First-principles data

RPBE on r2SCAN+rVV10 geometries predicts that Pt single atom + V_S(top) in free-standing 1T-HfS₂ monolayer (remark: the same calculation in r2SCAN+rVV10 missed its lab check) has a maximum binding energy over all sites, relative to the free atom (positive = bound) of 6.16 eV, an E_TS − E_free atom for penetration through the sheet of -3.01 eV, an energy change from an adatom on the pristine sheet to the most stable site of -2.57 eV and a transition-state energy of through-layer migration, adatom on the pristine layer as reference of 0.58 eV.

rev-vdW-DF2 gives the reaction Mo(NH2)F5* → Mo(NH)F5* + H* on Mo/N-terminated β-Mo2N(001) a N–H distance in the transition state, breaking bond of 1.40 Å, a modulus of the imaginary harmonic frequency of the transition structure on a rigid slab of 1319 cm⁻¹, a net Bader charge on the adsorbate in the activated complex of -1.59 e and a ZPE correction to the forward barrier of -0.20 eV.

HISS predicts that Zn on Si's site in Si2N2O (Cmc21) (net spin 3 μB at charge +1 and 2 μB at charge 0, in a metastable form at charge 0) (remark: the spin is unsure; this method missed its lab check) has a (1+/0) thermodynamic transition level above the valence band edge of 1.02 eV and a (1+/0) thermodynamic transition level below the conduction band edge of 6.41 eV.

r2SCAN+rVV10 gives the etch step *Ga + *OH + HF(g) → *Ga-F + H2O(g) (HF turning OH into H2O) on GaN(10-10), with one OH on each top Ga and one H on each top N (0.99 nm² cell) a Ga-F distance at the transition state (a bond that the reaction forms) of 2.53 Å, a O-H distance at the transition state (a bond that the reaction forms) of 1.06 Å, a scissile F–H bond length in the transition structure of 1.35 Å and a scissile O–Ga bond length in the transition structure of 1.95 Å.

LAK on r2SCAN geometries predicts that an O atom (neighbours Ga at 1.83 Å (which has 4 O), Ga at 1.86 Å (4 O); H at 2.22 Å; 2.22 Å from the defect) at interstitial H (charge 0; as H on metal; nearest metals Zn at 1.7 Å, Ga at 2.1 Å, Ga at 2.6 Å, Ga at 2.7 Å and Ga at 3.1 Å) in amorphous oxide with a metal composition of In:Ga:Zn = 1:4:1 (remark: a learned potential made the glass; this form is never the stable one in HSE06) has an isotropic component of the ¹⁷O hyperfine tensor of -36.9 MHz, a principal value of A(¹⁷O) with the smallest magnitude of -21.5 MHz, an intermediate-magnitude ¹⁷O A-tensor principal component of -21.9 MHz and a ¹⁷O hyperfine tensor eigenvalue of greatest magnitude of -67.4 MHz.

CCSD(T)//ωB97X-D3(BJ) predicts that the gas-phase ion-pair formation e⁻ + ZnH(NEtMe) → Zn(NEtMe)⁺ + H⁻ + e⁻ (remark: not checked against measurements) has a reaction threshold energy from thermochemistry at 0 K of 10.10 eV.

r2SCAN+rVV10 gives acetic acid adsorbed on Ge(100)-(2×1), with one OH and one H on each dimer, and every OH on the same side of the row (molecular adsorption, coverage 0.78 nm⁻²) a total Bader charge summed over the adsorbate atoms, net of nuclear charge of -0.04 e and an adsorption-induced vacuum level shift of -0.24 eV.

LAK + Landauer transport gives the fcc copper (111) junction with a 4-atomic-plane hcp rhenium (0001) liner (films in order from the bottom, supercell of 16/13/16 surface cells, strained ≤ 1.1% to match, close-packed rows of each film at 14° then 14° to those of the film below, no misorientation between the two leads) (remark: the same calculation in r2SCAN missed its lab check on sharp joins of pure metals; an idealized interface) a specific resistance (resistance × area) of 2.63 fΩ m², a mean probability of electron backscattering at the interface of 74.6 % and a ballistic Landauer conductance per unit area of 0.2833 ×10¹⁵ S/m².

harmonic transition-state theory on rev-vdW-DF2 gives the reaction Hdmap* → dmap* + H* on Ni(111) (Hdmap: 1-dimethylamino-2-propanol, dmap: 1-dimethylamino-2-propoxide) (remark: this method missed its lab check on barriers) a log10 of the rate constant of the forward reaction in s⁻¹ at 200 °C of 7.3, a log10 of the rate constant of the forward reaction in s⁻¹ at 300 °C of 8.1, a log10 of the rate constant of the forward reaction in s⁻¹ at 400 °C of 8.7, a common logarithm of the rate constant of the back reaction in s⁻¹ per site, at 300 °C and unit coverages of 1.3 and a common logarithm of the reaction probability per molecule striking the surface from the gas at 300 °C of -0.6.

PBEsol predicts that the band of the antisymmetric C-H stretch of CH2 bonded to C and N (2 modes per cell) at the reacting site before the step O-H* + O-Hf(NEtMe)3* → (O)2Hf(NEtMe)2* + HNEtMe (earlier: Hf(NEtMe)4 binds at O-H and loses NEtMe as HNEtMe) on amorphous SiO₂ with a surface OH density of 4.1 nm⁻² (in-plane cell area of 1.5 nm²) (remark: not checked against measurements; one small patch, and a learned potential made the glass; rough, from few k-points) has an IR intensity per cell summed over both in-plane directions of 31 km/mol.

LAK on r2SCAN geometries gives an O atom (neighbours Zn at 1.94 Å (which has 4 O), Zn at 1.97 Å (3 O), Zn at 2.04 Å (4 O), Zn at 2.06 Å (4 O); 3.19 Å from the defect) at an O vacancy holding one H (charge 0; as H on metal; the missing O was bonded to 4 Zn; nearest metals Zn at 1.9 Å, Zn at 1.9 Å, Zn at 1.9 Å, Zn at 2.7 Å and Zn at 2.9 Å) in non-crystalline Ga-Zn oxide of metal composition Ga:Zn = 1:5 (remark: not checked against measurements; a learned potential made the glass; it may ionize in a larger cell; this form is never the stable one in HSE06) an isotropic component of the ¹⁷O hyperfine tensor of -44.9 MHz, a principal value of A(¹⁷O) with the smallest magnitude of -36.7 MHz, an intermediate-magnitude ¹⁷O A-tensor principal component of -37.1 MHz and a ¹⁷O hyperfine tensor eigenvalue of greatest magnitude of -60.9 MHz.

DLPNO-CCSD(T)/CBS//B3LYP-D4 plus ωB97M-V/SMD solvation gives the aqueous-phase scission of the Si-O linkage by HF in the Si(CH₃)₂(OH)-OSiH₃ cluster representing a low-κ SiCOH dielectric (with 3 extra explicit water molecules and 1 M etchant, via an associative route) (remark: this method missed its lab check; in ωB97M-V/SMD it lies below a neighboring minimum, so is no barrier from that side) a G_rel of the 2nd TS (H transfer, 25 °C, reference: reactants at infinite separation) of 78.7 kJ mol⁻¹ and a ΔG(TS3, Si–O cleavage + H transfer) vs. separated reactants at 25 °C of 78.6 kJ mol⁻¹.

r2SCAN+rVV10 on r2SCAN geometries predicts that a single added Al atom in borophosphosilicate glass of composition B:P:Si = 3:2:14 (+2 charge state, Fermi level at the middle of the gap, averaged over supercells using the most stable site in each) (remark: not checked against measurements; the glass is a bond-switching model; an electronic state is unsure; charge or spin leaves the guest in some cells) has an E_sol (ref. bulk Al) of 0.73 eV and an E_sol (ref. free Al atom) of -3.00 eV.

r2SCAN ΔSCF predicts that a Zn atom (with a share of the trapped electrons; neighbours O at 1.98, 1.98 and 2.01 Å; nearest metal In at 2.62 Å; 5.42 Å from the defect) at interstitial H (charge -1; as a hydroxyl; nearest metals In at 2.6 Å, In at 2.8 Å, In at 2.9 Å, Ga at 3.0 Å and In at 3.1 Å) in amorphous oxide with a metal composition of In:Ga:Zn = 2:2:1 (remark: not checked against measurements; a learned potential made the glass; the structure isn't a minimum in HSE06; metals trap two of the electrons, and in HSE06 such forms are almost never as stable as charge +1; includes a lasting rearrangement of the glass; without the cell's charged background, about 0.2 eV higher per unit of positive charge) has a Zn 2p core-level binding energy shift relative to the Zn average in the defect-free film of -0.09 eV.

HSE06 predicts that CaCu2P2 (I4/mmm) (r2SCAN structure) has a mean Fermi velocity v_F of 5.04 ×10⁵ m/s.

r2SCAN+rVV10 predicts that the reaction [CHO2]* + Hf(NMe2)4 → NMe2* + [CHO2]Hf(NMe2)3 (Hf(NMe2)4 = tetrakis(dimethylamido)hafnium) at a full inhibitor layer of HCOOH (bound by HCOOH + NH2* → CHO2* + NH3; 4.3 per nm²), less one molecule per cell, on amorphous Si3N4 with 4.3 NH2 and 4.3 NH per nm² (1.16 nm² cell) (remark: an unconfirmed saddle; one patch of a glass that a learned potential made; the slab has a lower form) has an atoms-in-molecules (AIM) charge of the reacting Si atom at the transition state of 3.17 e, an atoms-in-molecules (AIM) charge of the reacting O atom at the transition state of -1.43 e, an atoms-in-molecules (AIM) charge of the reacting Hf atom at the transition state of 2.46 e and an atoms-in-molecules (AIM) charge of the reacting N atom at the transition state of -1.23 e.

PBEsol on r2SCAN geometries gives W impurity in rhenium (Re) (P6₃/mmc) (remark: the same calculation in r2SCAN missed its lab check on differences between solutes) an activation energy for vacancy-mediated diffusion at equilibrium, referenced to the most stable site of 5.16 eV.

ωB97X-D3(BJ) predicts that the transition state of the gas-phase reaction HCl + Si(OSiH3)3 → H + SiCl(OSiH3)3 (doublet path; second reactant: a molecular model of an E′ centre, which is a threefold Si with an unpaired electron; surface modeled: silica) has a magnitude of ν_imag of 404 cm⁻¹, a length of the extra hydrogen-silicon bond connecting the two reaction partners of 3.87 Å, a H–Si Mayer BO (additional inter-reactant bond) of 0.13, a net Hirshfeld charge on the first reactant moiety of -0.04 e and a N_α − N_β on the first reactant fragment of 0.49.

RPBE//rev-vdW-DF2 gives the reaction SiClF3* → SiClF2* + F* on Si-terminated tetragonal MoSi2(112) (remark: only an estimate, as no saddle converged; the reactant is unbound in this method, so this means little) a reaction barrier measured from the adsorbed reactant of 1.02 eV.

r2SCAN with HSE06 band edges gives Ce on Ti's site in anatase TiO2 (I41/amd) (remark: the carriers may be the host's own; a charge may not be stable; a further charge may be stable; not checked against measurements) a highest thermodynamically stable charge state of 3 e.

LDA gives wurtzite Al0.67Sc0.33N with B on 8.33% of the cation sites ((0001) film at 0% biaxial strain, one quasi-random Al28Sc16B4N48 cell, uniform polarization reversal through the layered hexagonal structure) a P_s along c (ΔP/2) of 95.4 μC/cm2.

RPBE gives interstitially dissolved C at the (114)[11̄0] symmetric tilt boundary in C11b WSi₂ (1 solute atom per 0.82 nm²) (remark: not checked against measurements) a change in Griffith work of interfacial separation per solute atom (Rice-Wang, negative if embrittling), solute at the energetically preferred site on either fracture surface of -1.49 eV.

ωB97X-D3(BJ) gives gaseous POBr2⁺ (singlet, cation of: dibromooxophosphorus) a Hirshfeld charge on P of 0.57 e, a Hirshfeld charge on O of -0.19 e and a Hirshfeld charge on each Br atom of 0.31 e.

r2SCAN+rVV10//rev-vdW-DF2 predicts that an overlayer of C₆H₆ on Si-terminated C54-phase TiSi₂(111) (in-plane cell area 1.82 nm²) (remark: not checked against measurements; at best metastable in rev-vdW-DF2; a forced packing, past saturation; lies above a mixture of thinner and denser layers in rev-vdW-DF2) has an average E_ads at 3.9 adsorbates/nm², negative for exothermic adsorption of 0.85 eV.

B2GP-PLYP-D3(BJ)//ωB97X-D3(BJ) predicts that the gas-phase dissociative ionization e⁻ + HF → F⁺ + H + 2 e⁻ (remark: not checked against measurements) has a reaction threshold energy from thermochemistry at 0 K of 23.05 eV.

RPBE//rev-vdW-DF2 predicts that MoCl4 adsorbed on Mo(110) precovered with 10.7 Si per nm² (1.12 nm² cell) (remark: the same calculation in rev-vdW-DF2 missed its lab check on clean surfaces; an adsorbed state may be short-lived; it may split as it lands) has an adsorption energy penalty vs. the clean surface (positive = weaker binding) of 2.81 eV.

PBE0-D3(BJ) on r2SCAN+rVV10 geometries gives the reaction Ga-O + H2 → Ga-H + H-O of one molecule with one Ga-O bond in amorphous-phase InGaZnO₄ (one 1.84 Å bond screened for low product energy, nearest neighbours 4 O for the attacked Ga and 2 Ga plus 1 Zn for the leaving O, whose remaining bonds lie 89° and 96° from this one) (remark: the same calculation in r2SCAN+rVV10 missed its lab check on reaction energies; a learned potential made the glass; other bonds change too; the search is unsure in glasses with a metal; reducing the cations instead may be far more favourable) a reaction energy ΔE referenced to the isolated molecule and the bare glass, negative if favorable of -0.27 eV.

HSE06 predicts that the fluorine-sodium pair (FO–NaZn) in wurtzite zinc monoxide (lowest formation energy configuration for each q) (remark: not checked against measurements) has a ΔE_f (q = 0) at a hydrostatic volume change ΔV/V_0 = -1.5% of 108 meV, a ΔE_f (q = 0) at a hydrostatic volume change ΔV/V_0 = +1.5% of -110 meV, a change in defect formation energy at -2% biaxial strain in the (001) plane for charge state 0 of 164 meV, a change in defect formation energy at +2% biaxial strain in the (001) plane for charge state 0 of -205 meV, a ΔE_form (-1% strain, uniaxial stress ∥ [100], q = 0, most stable orientation) of 21 meV and a ΔE_form (+1% strain, uniaxial stress ∥ [100], q = 0, most stable orientation) of -29 meV.

transition-state theory on optB88-vdW//r2SCAN+rVV10 (no better than guessing on published processes) gives the initial uptake of bis(cyclopentadienyl)ruthenium after the inhibitor acetylacetone (enol) (100 Pa; a layer with a one-molecule gap in each cell wherever it stays) on bare TiN(100) versus amorphous Si3N4 with 4.3 NH2 and 4.3 NH per nm² (precursor at 10 Pa) (remark: r2SCAN+rVV10 missed its lab check on sticking probabilities; first steps on ideal surfaces, not a film's selectivity; one patch of a glass that a learned potential made; the limits are for a further step that takes 1 s or no time; the slab has a lower form; this approach missed its lab check on selectivity; uptake on TiN(100) may be too low) a lower bound on log10 of the TiN(100):Si₃N₄ uptake-rate ratio at 150 °C of 2.6, a lower bound on log10 of the TiN(100):Si₃N₄ uptake-rate ratio at 250 °C of -0.1, a lower bound on log10 of the TiN(100):Si₃N₄ uptake-rate ratio at 350 °C of -1.9, a log10 of the TiN(100)/Si₃N₄ uptake rate ratio, upper limit, at 150 °C of 10.2, a log10 of the TiN(100)/Si₃N₄ uptake rate ratio, upper limit, at 250 °C of 8.4 and a log10 of the TiN(100)/Si₃N₄ uptake rate ratio, upper limit, at 350 °C of 7.2.

ωB97M(2)//PBE0-D3(BJ) predicts that the gas-phase reaction InMe2(dmp) + HF → InMe2F + NMe2Pr (dmp: 3-dimethylaminopropyl) (remark: not checked against measurements) has a reaction enthalpy change, ΔH_rxn (298 K) of -43.3 kJ mol⁻¹.

rev-vdW-DF2 predicts that the reaction Al(C2H5)2(hfac)* → Al(C2H5)(hfac)* + C2H5* on Al-terminated θ-CuAl2(001) (hfac: hexafluoroacetylacetonate) (remark: the barrier may be too low, as DFT didn't follow the whole path) has an Al–C distance in the transition state, breaking bond of 2.52 Å, a modulus of the imaginary harmonic frequency of the transition structure on a rigid slab of 79 cm⁻¹, a net Bader charge on the adsorbate in the activated complex of -2.14 e and a ZPE correction to the forward barrier of -0.03 eV.

PBE0-D3(BJ)//ωB97X-D3(BJ) gives the gas-phase DEA channel Fe(CO)(NO)₂ + e⁻ → Fe(NO)₂⁻ + CO (remark: not checked against measurements) a reaction threshold energy from thermochemistry at 0 K of 0.18 eV.